Simulation summary

crystal  space group  expt.  method  formation energy per atom [eV atom⁻¹]
orthorhombic FeNi3Pt2  Fmmm  -  r²SCAN  -0.1
ScHf3  Pmm2  -  r²SCAN  0.0
rhombohedral KTl2Sc3F12  R-3m  -  r²SCAN  -3.6
rhombohedral Cs2KMn3Cl9  R3m  -  r2SCAN+U+rVV10  -1.9
orthorhombic PdF3  Pnma  Pd2F6 (R-3): formation enthalpy = -967.4 kJ/mol (298.15 K, fluorine bomb calorimetry)  r²SCAN  -1.5
tetragonal Li2NdGdF8  I-4  -  r²SCAN  -4.0
tetragonal Pd5Cu2Sn  I4/mmm  -  r²SCAN  -0.2
tetragonal MgPd5Bi  P4/mmm  -  r²SCAN  -0.4
CoOs(NH3)6(SCN)6  P-1  -  r2SCAN+rVV10  -0.2
tetragonal Ti4Bi2N  I4/mmm  -  r²SCAN  -0.7
DyFe2Si2  I4/mmm  -  r²SCAN  -0.6
orthorhombic Y2RuIrIn  Imm2  -  r²SCAN  -0.7